amorphous SiO2 with 4.1 OH/nm², reaction [C2F3O2]* + Mo(CO)6 → [C2F3O2]Mo(CO)5* + CO at a full inhibitor layer of CF3COOH (bound by CF3COOH + OH* → C2O2F3* + H2O; 3.4 per nm²), 10 Pa gas pressure, 1.45 nm² cell by transition-state theory on optB88-vdW//r2SCAN+rVV10 (remark: not checked against measurements; an unconfirmed saddle; one patch of a glass that a learned potential made; the slab has a lower form; with estimated vibrations) -> log10 of the net rate per site in s⁻¹ at 150 °C, ignoring competing reactions -8.1, log10 of the net rate per site in s⁻¹ at 250 °C, ignoring competing reactions -6.5, log10 of the net rate per site in s⁻¹ at 350 °C, ignoring competing reactions -5.4
CH3CH(CH3)O* adlayer on TiSi(210) (Si termination, b < c < a), A = 0.97 nm² by r2SCAN+rVV10//rev-vdW-DF2 (remark: not checked against measurements; the surface itself rearranges) -> adlayer formation energy per adsorbate at 6.2 nm⁻², from CH4(g), H2O(g) and H2(g) 1.65 eV
4H-silicon carbide (P6_3mc), substitutional Fe impurity at the Si site, polytype 4H, site Si_h, charge state 0, N_def = 1E20 cm^-3 by r2SCAN + T-matrix and Boltzmann transport (remark: this method missed its lab check) -> mode-averaged phonon scattering rate at 2 THz due solely to defect-induced mass disorder 0.076 ns⁻¹, mode-averaged phonon scattering rate at 3 THz due solely to defect-induced mass disorder 0.44 ns⁻¹, mode-averaged phonon scattering rate at 4 THz due solely to defect-induced mass disorder 1.8 ns⁻¹, mode-averaged phonon scattering rate at 6 THz due solely to defect-induced mass disorder 22 ns⁻¹, mode-averaged phonon scattering rate at 8 THz due solely to defect-induced mass disorder 100 ns⁻¹, mode-averaged phonon scattering rate at 12 THz due solely to defect-induced mass disorder 46 ns⁻¹
reaction 2 Co(iPr-amd)2(g) + 9 Al(CH3)3(g) + 3/2 H2(g) → Co2Al9(s) + 10 CH3CHCH2(g) + 8 HCN(g) + 21 CH4(g), iPr-amd: N,N'-diisopropylacetamidinate by r2SCAN+rVV10//rev-vdW-DF2 (remark: this method missed its lab check, putting depositions too far uphill) -> ΔE_rxn (electronic) 4.49 eV, ΔG_rxn (200 °C, each gas at 1 bar) -13.11 eV, ΔG_rxn (300 °C, each gas at 1 bar) -16.52 eV, ΔG_rxn (400 °C, each gas at 1 bar) -19.86 eV
(Ca, H) co-doped rutile TiO2 (1 Ti-site Ca and 2 interstitial H in 16 f.u.), lowest-energy configuration found, zero stress, space group P1 by DD-PBE0 on r2SCAN+rVV10 geometries (remark: not checked against measurements; the rutile cell can't hold a distortion that may lower it) -> computed energy band gap 3.32 eV
clean (0001) surface of ruthenium, tricarbonyl(cycloheptatriene)molybdenum adsorbed, supercell area of 1.01 nm² by rev-vdW-DF2//r2SCAN+rVV10 (remark: this method missed its lab check on desorption; the adsorbed molecule has a nearly broken bond) -> ΔE_ads for the molecularly adsorbed state (negative = stable) -4.44 eV
amorphous Si3N4 with areal densities of 4.3 × 10¹⁴ NH2/cm² and 4.3 × 10¹⁴ NH/cm², O atom (in C6MoO6; bonded to C, and to Si of the surface) of reacted Mo(CO)6 (turned into C6H2MoNO6 (with NH2 from the slab, on Si)), adsorbed at an areal density of 0.86/nm² by r2SCAN on r2SCAN+rVV10 geometries (remark: one small patch, and a learned potential made the glass; the surface is metastable, as it has a lower form; other products may be lower) -> ground-state partial charge on O from Bader analysis -1.44 e, Bader atomic charge q(O) in the core-hole final state, hole charge counted -0.85 e, Bader electron gain ΔN of the adsorbate in response to core ionization (overestimates the transferred charge) 0.23
beta-gallium oxide, substitutional In impurity at the Ga site, octahedral Ga position, charge q = 0, defect density 1e20 cm⁻³, isotropic average by PBEsol (partly with r2SCAN force constants) + T-matrix and Boltzmann transport (remark: the same calculation in r2SCAN missed its lab check) -> lattice thermal conductivity κ_L at 300 K in the mass-only approximation for defect scattering 16.3 W/m-K, lattice thermal conductivity at 300 K with defect scattering from force-constant changes only 16.2 W/m-K
isolated neutral Rb–Ru atom pair, lowest state found, head-on (180° c.m. scattering), c.m. energies by scalar-relativistic LDA (remark: not checked against measurements) -> r_min(E = 1000 eV) 0.653 Å, r_min(E = 3000 eV) 0.4663 Å
bare amorphous InGaZnO4, N atom (bonded to 2 C and Ta, and to Ga of the surface) of intact adsorbed Ta(NMe2)5, coverage 0.86 per nm² by r2SCAN ΔSCF on r2SCAN+rVV10 geometries (remark: not checked against measurements; one small patch, and a learned potential made the glass; partly dissociated, with a bond stretched by over 18%; at best metastable, as a reacted form is lower; a bond of the surface opens) -> core-level N 1s binding-energy shift (relative to N bonded to 2 C and Ta in gaseous Ta(NMe2)5, 1.45, 1.45 and 1.98 Å from its heavy neighbours) 0.87 eV, initial-state part of the N 1s shift (relative to N bonded to 2 C and Ta in gaseous Ta(NMe2)5, 1.45, 1.45 and 1.98 Å from its heavy neighbours) 1.85 eV, final-state (screening) part of the N 1s shift (relative to N bonded to 2 C and Ta in gaseous Ta(NMe2)5, 1.45, 1.45 and 1.98 Å from its heavy neighbours) -0.98 eV
non-crystalline AlOF, reaction Al* + 3 F* + 3 Hacac(g) → Al vacancy + Al(acac)3(g) + 3 HF(g) at a top Al atom (originally bonded to 4 F and 2 O), restructured surface, 1.39 nm² supercell by HSE06-D3(BJ)//r2SCAN+rVV10 (remark: r2SCAN+rVV10 missed its lab check on which materials etch; one site of one small amorphous model) -> energy of the overall reaction per atom removed 4.10 eV
reaction MoH2Cp2* → MoH2(Cp)* + (Cp)* on Mo(110) precovered with 6.8 O per nm², A = 1.75 nm² by optB88-vdW//rev-vdW-DF2 (remark: the same calculation in rev-vdW-DF2 missed its lab check on clean surfaces' barriers; the clean surface was searched harder than the layer; the clean surface's value is doubtful) -> difference in gas-referenced transition-state energy between the covered and clean surfaces (covered − clean) 1.37 eV
asymmetric 40.5° grain boundary (5 -14 3)/(-5 -13 6) (Σ23) in fcc Ag by PBEsol + Landauer transport (remark: the same calculation in r2SCAN missed its lab check) -> areal resistance 0.209 fΩ m², R̄ (incident from (5 -14 3) grain) 15.6 %, R̄ (incident from (-5 -13 6) grain) 15.2 %, area-normalised Landauer conductance, G/A 0.7367 ×10¹⁵ S/m²
copper (Fm-3m), interstitial-substitutional B-P pair (P on the Cu site), supercell size: 108 sites by DFT (r2SCAN) -> pair separation r(B–P) for the most stable structure identified 1.86 Å
gaseous Ru(CH2CHCH2)2(cod), 10 Pa in 100 Pa of N2, cod: 1,5-cyclooctadiene by unimolecular rate theory on CCSD(T)//PBE0-D3(BJ) (remark: the same calculation in ωB97M-V missed its lab check on main-group rates; faster routes may be missing) -> lg(k_upper / s⁻¹) at 100 °C, one-step unimolecular decomposition, sum over channels -13.2, lg(k_upper / s⁻¹) at 200 °C, one-step unimolecular decomposition, sum over channels -6.0, lg(k_upper / s⁻¹) at 300 °C, one-step unimolecular decomposition, sum over channels -1.3, lg(k_upper / s⁻¹) at 400 °C, one-step unimolecular decomposition, sum over channels 2.0, temperature at which the maximum estimate of the total one-step unimolecular dissociation rate reaches 0.01 s⁻¹ 285 °C
pseudomorphic Ta on bare WC(0001), ending in W by r2SCAN+rVV10 (remark: this method missed its lab check on wetting) -> per-atom energy of deposited monolayer 1 relative to the unstrained bulk metal (negative if the film wets the substrate) -0.06 eV, layer 2 addition energy per atom, relative to the equilibrium bulk metal 0.06 eV, layer 3 addition energy per atom, relative to the equilibrium bulk metal 0.11 eV, areal energy cost of depositing the first monolayer from the bulk metal (negative if favorable) -0.14 J/m2, E_b(1 ML) = (E_slab + N E_atom − E_ML/slab)/N 8.37 eV
rutile titanium dioxide (P4_2/mnm), substitutional Fe impurity at the Ti site, charge 0, spin 2, about D2h symmetry, nucleus: O with 1 Fe at 1.87 Å and 2 Ti at 1.94 to 2.07 Å, 1.87 Å from the atom with the most spin, mean of 4 alike by r2SCAN on HSE06 geometries (remark: in a test radical the isotropic part was over 25% off the all-electron value) -> Fermi contact hyperfine coupling a_iso of ¹⁷O -6.24 MHz, ¹⁷O dipolar hyperfine coupling T (A∥ = a_iso + 2T) 2.97 MHz
BH3 on fluorinated monoclinic HfO2(-111) with 18.3 F/nm², non-dissociative adsorption, θ = 0.76 nm⁻² by HSE06-D3//r2SCAN+rVV10 (remark: not checked against measurements; counts from the monomer, though the vapour can be largely dimers; the surface is metastable, as it has a lower form) -> adsorption energy E_ads (negative = exothermic) -0.82 eV
Gd,Nb-codoped polar orthorhombic ZrO2 (Pca2₁) with 6.25% Gd and 6.25% Nb on the cation sites, σ = 0, single SQS configuration, Zr28Gd2Nb2O64 by DFT-PBEsol (remark: not checked against measurements) -> lattice parameter a 5.266 Å, lattice constant b 5.065 Å, unit-cell dimension along the c axis 5.085 Å
titanium (P6_3/mmc), S substituting for Ti at the I2 intrinsic stacking fault on (0001) by DFT (r2SCAN) (remark: not checked against measurements; the reference site may not be converged; a lower structure may be missing; this method probably overstates the magnetism) -> E_seg at the site nearest the fault plane, negative for binding -0.298 eV
gaseous SnH2(CF3), name: dihydrido(trifluoromethyl)tin by ωB97M-V without VV10//ωB97X-D3(BJ) -> dipole moment 2.55 D
reaction cyclo[CH(Si)CHCHCHCH]* → (Cp)* + Si* on Si-terminated tetragonal MoSi2(112) by r2SCAN+rVV10//rev-vdW-DF2 (remark: not checked against measurements; the surface itself rearranges) -> ΔE_r (each adsorbed species calculated separately) -0.03 eV
CH3C(O)CC(CH3)O* + O* → CH3C(O)CC(CH2)O* + OH* on Ir(211) by rev-vdW-DF2 -> transition-state C–H bond length for the bond being broken 1.52 Å, H-O separation at the saddle point for the nascent bond 1.16 Å, transition-state imaginary-mode wavenumber with immobile slab atoms, sign dropped 1138 cm-1, Bader charge on the adsorbate in the transition state (net) -1.30 e, ZPE correction to the forward barrier -0.16 eV
TiO2 in the rutile structure, (101)-oriented film, in-plane lattice fixed to that of MoO2, space group P1, axes as in undistorted rutile by DFT-PBEsol (remark: not checked against measurements) -> lattice parameter a 4.646 Å, lattice parameter b 4.846 Å, length of lattice vector c 2.913 Å, volume per f.u. 32.76 Å^3, maximum deviation from 90° of the angles between lattice vectors 2.3 °
interstitial H near the Si(001)/Si3N4 interface, d = 8.5 Å into Si from interface 1, 2-fold Si coordination for q = +1, 1-fold for q = -1 by TASK (remark: one site in one model; the same calculation in HSE06 missed its lab check) -> E(+1/-1) − E_V, with E_V of Si 0.68 eV
RhCl(PF3)2(a) → RhCl(PF3)(a) + PF3(a) on Rh(111) precovered with 5.7 × 10¹⁴ NH/cm², A = 1.57 nm² by r2SCAN+rVV10//rev-vdW-DF2 (remark: the same calculation in rev-vdW-DF2 missed its lab check on clean surfaces' barriers; the barrier may be too high, as the path starts above the reactants' lowest state; an earlier saddle may be higher; the slab's lower magnetic state isn't used) -> forward activation barrier from the adsorbed reactant 0.52 eV, E_TS relative to the gas-phase reactant -2.95 eV, difference in gas-referenced transition-state energy between the covered and clean surfaces (covered − clean) 0.72 eV
clean α-Al2O3(0001), ligand transfer O* + SO2Cl2 → O-SO2Cl* + Cl*, which hands Cl to a top Al atom (originally bonded to 3 O), cell area 1.37 nm² by r2SCAN+rVV10 (remark: not checked against measurements) -> E_ads before reaction (negative = bound) -1.14 eV, energy change from the separated reactants to the product -2.67 eV
gas-phase ion-pair formation e⁻ + Sb(vinyl) → Sb⁻ + C2H3⁺ + e⁻ by PBE0-D3(BJ)//ωB97X-D3(BJ) (remark: not checked against measurements) -> thermodynamic threshold energy at 0 K 10.16 eV
Mn-substituted polar orthorhombic HfO2 with Mn on 9.38% of cation sites and 4.69% of the O sites vacant to compensate it, σ = 0, single SQS configuration, Hf29Mn3O61 by hybrid DFT (HSE06) (remark: the polar phase is strongly distorted; linear only in small fields) -> mean strain-clamped static permittivity, electronic plus ionic 29.0, ε_a at fixed strain (static, long axis) 21.0, κ along b (static, fixed strain) 25.1, ε_33^S (static, polar axis c) 40.8
Si(110) surface with Cl termination, reaction SiH2(g) + Cl* → SiH2Cl* (insertion in a surface bond) at a surface Si atom, surface supercell of 1.25 nm² by transition-state theory on r2SCAN+rVV10 (remark: not checked against measurements; a structure isn't fully relaxed; includes the strain of a crowded layer) -> log rate (base 10, s⁻¹ per free site) with the gas at 1 Torr as the initial state, at 400 °C 1.4, log rate (base 10, s⁻¹ per free site) with the gas at 1 Torr as the initial state, at 600 °C 1.6, log rate (base 10, s⁻¹ per free site) with the gas at 1 Torr as the initial state, at 800 °C 1.7, log rate (base 10, s⁻¹ per free site) with the gas at 1 Torr as the initial state, at 1000 °C 1.8
gas-phase dipolar dissociation e⁻ + NiS → Ni⁺ + S⁻ + e⁻ by r2SCAN-D4//ωB97X-D3(BJ) (remark: not checked against measurements) -> thermodynamic threshold energy at 0 K 10.05 eV
Be-doped rocksalt ZnO with 16.7% of the cation sites substituted, σ = 0, single SQS configuration, Zn40Be8O48 by DFT-PBEsol (remark: the same calculation in r2SCAN+rVV10 missed its lab check) -> E − E_wz 305.4 meV per formula unit